Calculated properties

Calculations on SnZn₂Ti in P4/mmm with HSE06 yield a lowest zone-center optical phonon frequency (negative if imaginary) of 110.8 1/cm.
Calculations on tetragonal InAgSe₂ with LDA yield a lowest zone-center optical phonon frequency (negative if imaginary) of 19.00 1/cm.